Computed values

Within r2SCAN, Ta2ReMoP4 in Pmm2 is found to have a volume of 14.9 Å³ per atom.